Task: estimate the r2SCAN+rVV10 result for the reaction O-Co(C5H5)* + H2O + H2O → O-Co(OH)* + CpH + H2O (co-reactant's ligand exchange; following O-H* + CoCp2 → O-Co(C5H5)* + CpH; the grafted Co is bonded to one O and one OH of the surface) on α-cristobalite SiO₂(101) with 4.9 single Si-OH groups per nm² (1.63 nm² supercell) (remark: the reference surface isn't in its lowest form; the reference surface relaxed to a lower form).
Answer: TS bond length r(Co–C), longest of 5 bonds broken in the reaction 2.09 Å and lower bound on ν_imag at the transition state 993 cm⁻¹

Task: estimate the HSE06 on r2SCAN geometries result for an In atom (neighbours O at 2.00, 2.08, 2.23, 2.24 and 2.25 Å; nearest metal Zn at 3.13 Å; 2.74 Å from the defect) at interstitial H (charge 0; as H on metal; nearest metals Zn at 1.7 Å, Zn at 1.9 Å, In at 2.7 Å, Ga at 3.1 Å and In at 3.3 Å) in amorphous indium gallium zinc oxide with an atomic ratio of In:Ga:Zn = 3:1:2 (remark: a learned potential made the glass; the structure isn't a minimum in HSE06; this form is never the stable one in HSE06).
Answer: atomic s spin population ρ_s in the PAW sphere -0.002 electrons, p-electron spin moment of the atom within its PAW sphere -0.002 electrons and on-site d spin population (PAW sphere) 0.000 electrons

Q: What does PBE0-D3(BJ) give for the gas-phase reaction Rh(EtCp)(cod) → Rh(CH3)(cod) + cyclo[C(CH2)CHCHCHCH] (cod: 1,5-cyclooctadiene) (remark: not checked against measurements)?
A: The molar enthalpy of reaction at 298 K is 322.0 kJ mol⁻¹ and the entropy change on reaction at a temperature of 298 K and a pressure of 1 bar is 204 J/(mol K).

Q: What does ωB97M-V//ωB97X-D3(BJ) give for the fragmentation of an isolated ZrF(NH₂) molecule into ZrF⁻ and NH₂ upon electron attachment (remark: not checked against measurements; a ground state's spin is unsure)?
A: The thermochemical reaction threshold ΔE(0 K) is 3.41 eV.